Relaxed structures from a DFT study of Si3Ge (P-4m2) with P on 0.521% of the Si sites (1.9×10²⁰ cm⁻³); ordered alloy, periodic array of neutral dopants, site beside 4 Si, at the undoped r2SCAN lattice

They can include metastable forms, forms that only their symmetry keeps from distorting, and reference structures, such as a clean host or a free molecule. Many lattices were held, and may come from another functional.

A doped cell (64 Ge, 1 P and 191 Si atoms), relaxed in r2SCAN on the undoped crystal's lattice:
256
Lattice="0 15.5421 10.9852 15.5421 0 -10.9852 0 15.5421 -10.9852" pbc="T T T"
Si 15.536 13.591 -20.568
Si 13.609 17.485 -19.206
Si 13.591 15.536 -17.881
Ge 11.655 11.655 -16.477
Ge 15.54 11.657 -16.479
Ge 11.651 15.541 -16.474
Ge 15.533 15.559 -16.482
Ge 15.533 19.411 -16.482
Si 11.656 9.713 -15.073
Si 7.769 13.604 -15.069
Si 11.656 13.597 -15.073
Si 7.771 17.485 -15.073
Si 11.655 17.485 -15.072
Si 11.656 21.372 -15.073
Si 13.605 5.825 -13.726
Si 9.714 9.714 -13.732
Si 13.6 9.715 -13.733
Si 5.823 13.602 -13.726
Si 9.713 13.6 -13.73
Si 13.602 13.605 -13.737
Si 9.711 17.485 -13.73
Si 13.594 17.485 -13.726
Si 13.602 21.365 -13.737
Si 13.597 7.772 -12.39
Si 9.715 11.656 -12.39
Si 13.604 11.658 -12.394
Si 9.713 15.542 -12.389
Si 13.6 15.541 -12.387
Si 5.826 15.551 -12.382
Si 9.713 19.427 -12.389
Si 13.6 19.428 -12.387
Si 13.604 23.311 -12.394
Ge 11.657 3.887 -10.984
Ge 11.655 7.773 -10.986
Ge 7.772 11.655 -10.986
Ge 11.659 11.659 -10.989
Ge 0.017 15.533 -10.981
Ge 3.868 15.533 -10.981
Ge 7.77 15.54 -10.984
Ge 11.655 15.541 -10.985
Ge 7.77 19.429 -10.984
Ge 11.655 19.429 -10.985
Ge 11.659 23.311 -10.989
Si 11.67 1.943 -9.586
Si 7.77 5.829 -9.581
Si 11.653 5.83 -9.581
Si 15.536 5.836 -9.582
Si 3.887 9.713 -9.58
Si 7.771 9.712 -9.583
Si 11.657 9.716 -9.583
Si 3.892 13.591 -9.582
Si 7.774 13.597 -9.581
Si 11.657 13.599 -9.581
Si 0.01 17.485 -9.578
Si 3.875 17.485 -9.578
Si 7.758 17.485 -9.586
Si 11.65 17.485 -9.583
Si 15.54 17.485 -9.58
Si 3.892 21.378 -9.582
Si 7.774 21.372 -9.581
Si 11.657 21.371 -9.581
Si 7.771 25.258 -9.583
Si 11.657 25.254 -9.583
Si 11.653 29.139 -9.581
Si 1.943 13.609 -8.257
Si 9.724 1.943 -8.237
Si 5.828 5.828 -8.239
Si 9.712 5.83 -8.238
Si 13.595 5.832 -8.239
Si 1.943 9.724 -8.241
Si 5.83 9.712 -8.239
Si 9.714 9.714 -8.239
Si 13.598 9.716 -8.239
Si 5.832 13.595 -8.239
Si 9.716 13.598 -8.238
Si 13.599 13.599 -8.239
P 1.943 17.485 -8.239
Si 5.819 17.485 -8.221
Si 9.704 17.485 -8.237
Si 13.594 17.485 -8.239
Si 5.832 21.374 -8.239
Si 9.716 21.372 -8.238
Si 13.599 21.37 -8.239
Si 9.714 25.256 -8.239
Si 13.598 25.254 -8.239
Si 13.595 29.137 -8.239
Si 9.713 3.887 -6.898
Si 13.591 3.892 -6.896
Si 5.829 7.77 -6.896
Si 9.712 7.771 -6.895
Si 13.597 7.774 -6.896
Si 1.943 11.67 -6.892
Si 5.83 11.653 -6.896
Si 9.716 11.657 -6.895
Si 13.599 11.657 -6.896
Si 5.836 15.536 -6.896
Si 9.715 15.541 -6.898
Si 13.598 15.542 -6.898
Si 1.943 15.552 -6.9
Si 1.943 19.417 -6.9
Si 5.836 19.434 -6.896
Si 9.715 19.429 -6.898
Si 13.598 19.428 -6.898
Si 5.83 23.316 -6.896
Si 9.716 23.313 -6.895
Si 13.599 23.312 -6.896
Si 9.712 27.199 -6.895
Si 13.597 27.196 -6.896
Ge 7.77 0.001 -5.492
Ge 3.886 3.886 -5.494
Ge 7.77 3.885 -5.492
Ge 11.651 3.886 -5.488
Ge -0.001 7.773 -5.493
Ge 3.886 7.773 -5.493
Ge 7.769 7.769 -5.489
Ge 11.655 7.772 -5.492
Ge 15.54 7.77 -5.494
Ge 3.887 11.657 -5.494
Ge 7.773 11.655 -5.492
Ge 11.659 11.659 -5.489
Ge 7.777 15.541 -5.488
Ge 11.657 15.543 -5.492
Ge 3.895 15.559 -5.497
Ge 3.895 19.411 -5.497
Ge 7.777 19.428 -5.488
Ge 11.657 19.427 -5.492
Ge 3.887 23.313 -5.494
Ge 7.773 23.314 -5.492
Ge 11.659 23.311 -5.489
Ge 7.769 27.201 -5.489
Si 3.887 1.943 -4.092
Si -0.001 5.828 -4.09
Si 3.886 5.828 -4.09
Si 7.769 5.824 -4.084
Si 0 9.714 -4.089
Si 3.885 9.714 -4.089
Si 7.771 9.713 -4.088
Si 11.656 9.715 -4.088
Si 0.009 13.602 -4.096
Si 3.877 13.602 -4.096
Si 7.772 13.597 -4.088
Si 11.658 13.604 -4.084
Si -0.001 17.485 -4.076
Si 3.887 17.485 -4.076
Si 7.773 17.485 -4.087
Si 11.657 17.485 -4.088
Si 0.009 21.368 -4.096
Si 3.877 21.368 -4.096
Si 7.772 21.372 -4.088
Si 11.658 21.366 -4.084
Si 0 25.256 -4.089
Si 3.885 25.256 -4.089
Si 7.771 25.257 -4.088
Si 3.886 29.142 -4.09
Si 1.943 5.834 -2.752
Si 5.825 13.605 -2.752
Si 5.825 21.365 -2.752
Si 5.826 1.943 -2.746
Si 5.823 5.825 -2.74
Si 9.713 5.828 -2.744
Si 1.943 9.716 -2.748
Si 5.828 9.715 -2.748
Si 9.714 9.714 -2.746
Si 13.6 9.713 -2.748
Si 1.943 13.601 -2.746
Si 9.715 13.6 -2.744
Si 13.605 13.602 -2.74
Si 1.943 17.485 -2.739
Si 5.834 17.485 -2.741
Si 9.716 17.485 -2.745
Si 13.601 17.485 -2.746
Si 1.943 21.368 -2.746
Si 9.715 21.37 -2.744
Si 1.943 25.253 -2.748
Si 5.828 25.255 -2.748
Si 1.943 3.887 -1.417
Si 5.826 3.877 -1.396
Si 1.943 7.773 -1.406
Si 5.83 7.772 -1.405
Si 9.715 7.771 -1.405
Si 1.943 11.657 -1.405
Si 5.824 11.658 -1.408
Si 9.713 11.656 -1.405
Si 13.597 11.656 -1.405
Si 1.943 15.541 -1.401
Si 5.828 15.541 -1.402
Si 9.714 15.542 -1.404
Si 13.602 15.551 -1.396
Si 1.943 19.429 -1.401
Si 5.828 19.428 -1.402
Si 9.714 19.427 -1.404
Si 13.602 19.419 -1.396
Si 1.943 23.313 -1.405
Si 5.824 23.311 -1.408
Si 9.713 23.313 -1.405
Si 1.943 27.197 -1.406
Si 5.83 27.198 -1.405
Ge 0.017 3.895 0.004
Ge 3.868 3.895 0.004
Ge -0.001 7.777 -0.004
Ge 3.886 7.777 -0.004
Ge 7.772 7.773 0
Ge 0.001 11.657 0
Ge 3.885 11.657 0
Ge 7.769 11.659 -0.003
Ge 11.655 11.655 0
Ge 0 15.542 0.002
Ge 3.886 15.542 0.002
Ge 7.773 15.541 0
Ge 11.657 15.54 0.001
Ge 0 19.428 0.002
Ge 3.886 19.428 0.002
Ge 7.773 19.429 0
Ge 0.001 23.312 0
Ge 3.885 23.312 0
Ge 7.769 23.311 -0.003
Ge -0.001 27.193 -0.004
Ge 3.886 27.193 -0.004
Si -0.001 9.715 1.405
Si 3.887 9.715 1.405
Si 0 13.598 1.405
Si 3.885 13.598 1.405
Si 7.77 13.599 1.404
Si 3.888 17.485 1.405
Si 7.778 17.485 1.403
Si 0 21.371 1.405
Si 3.885 21.371 1.405
Si -0.001 25.255 1.405
Si 1.943 5.819 2.728
Si 1.943 9.704 2.744
Si 5.83 9.716 2.746
Si 1.943 13.594 2.746
Si 5.828 13.599 2.746
Si 9.712 13.598 2.747
Si 1.943 17.485 2.746
Si 5.833 17.485 2.746
Si 1.943 21.375 2.746
Si 1.943 7.758 4.093
Si 1.943 11.65 4.09
Si 5.829 11.657 4.089
Si 1.943 15.54 4.088
Si 5.829 15.542 4.087
Si 9.713 15.541 4.087
Si 1.943 19.43 4.088
Si 5.829 19.428 4.087
Si 1.943 23.32 4.09
Ge -0.001 11.655 5.492
Ge 3.886 11.655 5.492
Ge 0 15.542 5.491
Ge 3.886 15.542 5.491
Ge 0 19.428 5.491
Si -0.001 13.6 6.895
Si -0.001 17.485 6.893
Si 1.943 13.594 8.233
Si 1.943 17.485 8.231
Si 1.943 15.541 9.568

A doped cell (64 Ge, 1 P and 191 Si atoms), relaxed in r2SCAN on the undoped crystal's lattice:
256
Lattice="0 15.5421 10.9852 15.5421 0 -10.9852 0 15.5421 -10.9852" pbc="T T T"
Si 13.616 17.485 -19.228
Si 13.617 15.534 -17.886
Ge 11.654 11.656 -16.477
Ge 11.66 15.552 -16.487
Si 11.656 9.713 -15.072
Si 7.772 13.599 -15.076
Si 11.662 13.603 -15.08
Si 7.774 17.485 -15.076
Si 11.659 17.485 -15.073
Si 11.662 21.367 -15.08
Si 13.606 5.827 -13.726
Si 9.713 9.715 -13.731
Si 13.599 9.713 -13.732
Si 5.83 13.598 -13.732
Si 9.716 13.603 -13.736
Si 13.598 13.599 -13.729
Si 9.714 17.485 -13.732
Si 13.598 17.485 -13.728
Si 13.598 21.371 -13.729
Si 13.597 7.77 -12.389
Si 9.716 11.659 -12.392
Si 13.598 11.655 -12.389
Si 5.836 15.542 -12.394
Si 9.715 15.543 -12.39
Si 13.599 15.541 -12.388
Si 9.715 19.427 -12.39
Si 13.599 19.428 -12.388
Si 13.598 23.315 -12.389
Ge 11.654 7.774 -10.986
Ge 3.888 11.653 -10.986
Ge 7.773 11.657 -10.987
Ge 11.656 11.657 -10.985
Ge 3.896 15.535 -10.985
Ge 7.773 15.541 -10.985
Ge 11.656 15.542 -10.985
Ge 3.896 19.434 -10.985
Ge 7.773 19.429 -10.985
Ge 11.656 19.428 -10.985
Ge 11.656 23.313 -10.985
Si 11.669 1.943 -9.596
Si 7.769 5.829 -9.581
Si 11.652 5.833 -9.58
Si 3.887 9.712 -9.58
Si 7.771 9.714 -9.582
Si 11.655 9.716 -9.58
Si 0 13.597 -9.557
Si 3.89 13.594 -9.58
Si 7.773 13.598 -9.581
Si 11.657 13.599 -9.581
P 0 17.485 -9.576
Si 3.873 17.485 -9.596
Si 7.762 17.485 -9.583
Si 11.651 17.485 -9.581
Si 3.89 21.376 -9.58
Si 7.773 21.371 -9.581
Si 11.657 21.37 -9.581
Si 7.771 25.256 -9.582
Si 11.655 25.254 -9.58
Si 11.652 29.136 -9.58
Si 9.727 1.943 -8.236
Si 5.828 5.829 -8.239
Si 9.711 5.83 -8.238
Si 13.592 5.836 -8.235
Si 1.944 9.712 -8.239
Si 5.828 9.712 -8.238
Si 9.714 9.715 -8.238
Si 13.598 9.715 -8.239
Si 1.95 13.591 -8.235
Si 5.831 13.598 -8.238
Si 9.715 13.599 -8.239
Si 13.599 13.599 -8.24
Si 1.926 17.485 -8.243
Si 5.815 17.485 -8.236
Si 9.707 17.485 -8.237
Si 13.597 17.485 -8.24
Si 1.95 21.378 -8.235
Si 5.831 21.372 -8.238
Si 9.715 21.371 -8.239
Si 13.599 21.371 -8.24
Si 9.714 25.255 -8.238
Si 13.598 25.254 -8.239
Si 13.592 29.133 -8.235
Si 9.716 3.886 -6.899
Si 13.617 3.893 -6.901
Si 5.827 7.769 -6.894
Si 9.713 7.773 -6.897
Si 13.598 7.778 -6.892
Si 1.944 11.65 -6.892
Si 5.83 11.655 -6.897
Si 9.715 11.658 -6.894
Si 13.6 11.658 -6.896
Si 1.925 15.534 -6.901
Si 5.827 15.541 -6.899
Si 9.711 15.541 -6.897
Si 13.599 15.542 -6.899
Si 1.925 19.436 -6.901
Si 5.827 19.428 -6.899
Si 9.711 19.429 -6.897
Si 13.599 19.427 -6.899
Si 5.83 23.315 -6.897
Si 9.715 23.311 -6.894
Si 13.6 23.312 -6.896
Si 9.713 27.197 -6.897
Si 13.598 27.192 -6.892
Ge 7.773 0 -5.493
Ge 3.886 3.886 -5.495
Ge 7.773 3.885 -5.493
Ge 11.66 3.876 -5.501
Ge 0 7.771 -5.493
Ge 3.883 7.77 -5.489
Ge 7.77 7.772 -5.492
Ge 11.654 7.772 -5.492
Ge 0 11.655 -5.49
Ge 3.888 11.656 -5.492
Ge 7.772 11.656 -5.492
Ge 11.66 11.658 -5.489
Ge 0 15.54 -5.479
Ge 7.769 15.542 -5.493
Ge 11.656 15.542 -5.495
Ge 3.882 15.552 -5.501
Ge 0 19.43 -5.479
Ge 3.882 19.418 -5.501
Ge 7.769 19.428 -5.493
Ge 11.656 19.428 -5.495
Ge 3.888 23.314 -5.492
Ge 7.772 23.314 -5.492
Ge 11.66 23.312 -5.489
Ge 7.77 27.198 -5.492
Si 3.891 1.943 -4.093
Si 0 5.827 -4.089
Si 3.884 5.823 -4.084
Si 7.772 5.828 -4.09
Si 0 9.711 -4.087
Si 3.886 9.713 -4.087
Si 7.771 9.714 -4.088
Si 11.656 9.715 -4.087
Si 0 13.593 -4.082
Si 3.88 13.603 -4.095
Si 7.77 13.599 -4.09
Si 11.658 13.604 -4.084
Si 0 17.485 -4.08
Si 3.883 17.485 -4.087
Si 7.768 17.485 -4.091
Si 11.651 17.485 -4.093
Si 0 21.377 -4.082
Si 3.88 21.367 -4.095
Si 7.77 21.37 -4.09
Si 11.658 21.366 -4.084
Si 0 25.259 -4.087
Si 3.886 25.257 -4.087
Si 7.771 25.256 -4.088
Si 3.884 29.146 -4.084
Si 9.716 5.824 -2.75
Si 5.826 13.603 -2.75
Si 13.597 17.485 -2.757
Si 5.826 21.366 -2.75
Si 5.831 1.943 -2.748
Si 1.936 5.827 -2.741
Si 5.83 5.83 -2.747
Si 1.943 9.713 -2.747
Si 5.829 9.715 -2.746
Si 9.713 9.713 -2.746
Si 13.599 9.714 -2.746
Si 1.944 13.599 -2.744
Si 9.712 13.598 -2.747
Si 13.606 13.601 -2.741
Si 1.944 17.485 -2.742
Si 5.828 17.485 -2.747
Si 9.711 17.485 -2.748
Si 1.944 21.371 -2.744
Si 9.712 21.372 -2.747
Si 1.943 25.256 -2.746
Si 5.829 25.255 -2.746
Si 1.959 3.871 -1.404
Si 5.836 3.886 -1.408
Si 1.945 7.77 -1.404
Si 5.83 7.772 -1.405
Si 9.716 7.769 -1.407
Si 1.944 11.655 -1.404
Si 5.826 11.659 -1.407
Si 9.712 11.656 -1.405
Si 13.597 11.658 -1.404
Si 1.943 15.541 -1.402
Si 5.827 15.543 -1.405
Si 9.707 15.542 -1.408
Si 13.583 15.556 -1.404
Si 1.943 19.428 -1.402
Si 5.827 19.427 -1.405
Si 9.707 19.428 -1.408
Si 13.583 19.413 -1.404
Si 1.944 23.315 -1.404
Si 5.826 23.311 -1.407
Si 9.712 23.314 -1.405
Si 1.945 27.2 -1.404
Si 5.83 27.198 -1.405
Ge 0 3.9 -0.005
Ge 0 7.762 -0.006
Ge 3.888 7.774 -0.001
Ge 7.773 7.77 -0.001
Ge 0 11.651 -0.002
Ge 3.886 11.657 0
Ge 7.769 11.657 -0.001
Ge 11.654 11.653 -0.001
Ge 0 15.54 0
Ge 3.886 15.542 0.001
Ge 7.769 15.541 0.001
Ge 11.646 15.535 0
Ge 0 19.43 0
Ge 3.886 19.428 0.001
Ge 7.769 19.429 0.001
Ge 11.646 19.434 0
Ge 0 23.319 -0.002
Ge 3.886 23.313 0
Ge 7.769 23.313 -0.001
Ge 0 27.208 -0.006
Ge 0 31.07 -0.005
Si 0 5.831 1.428
Si 0 9.707 1.406
Si 3.887 9.716 1.405
Si 0 13.595 1.404
Si 3.886 13.599 1.404
Si 7.769 13.598 1.404
Si 0 17.485 1.404
Si 3.891 17.485 1.404
Si 7.78 17.485 1.402
Si 0 21.374 1.404
Si 3.886 21.37 1.404
Si 0 25.263 1.406
Si 1.944 9.715 2.746
Si 5.828 9.715 2.747
Si 1.943 13.599 2.745
Si 5.828 13.599 2.747
Si 9.711 13.598 2.747
Si 1.945 17.485 2.745
Si 5.835 17.485 2.748
Si 1.943 21.371 2.745
Si 1.944 7.778 4.094
Si 1.942 11.658 4.089
Si 5.827 11.658 4.091
Si 1.943 15.542 4.087
Si 5.831 15.541 4.088
Si 9.716 15.541 4.086
Si 1.943 19.427 4.087
Si 5.831 19.429 4.088
Si 1.942 23.312 4.089
Ge 0 7.773 5.495
Ge 0 11.657 5.493
Ge 3.883 11.658 5.496
Ge 0 15.541 5.489
Ge 3.886 15.542 5.49
Ge 0 19.429 5.489
Si 0 13.601 6.896
Si 0 17.485 6.891
Si 1.936 13.601 8.244
Si 1.945 17.485 8.228
Si 1.959 15.556 9.581
